First-principles data

| Crystal | System | Functional | Remark | Cu 2p3/2 core-level binding energy relative to EF (calibrated against one experimental peak) [eV] | Binding energy offset of the copper 2p3/2 photoemission peak from the substrate's own peak [eV] |
|---|---|---|---|---|---|
| bare Cu(111) surface | surface Cu atom (bonded to 9 Cu, and to C of the adsorbate; 0.1 Å above the adsorbate-free surface's top heavy atom; one of 2 alike) beside intact adsorbed CF2, surface coverage 1.14 nm⁻² | PBEsol ΔSCF on r2SCAN+rVV10 geometries | its lab check passed, but had no case like this | 932.98 | 0.17 |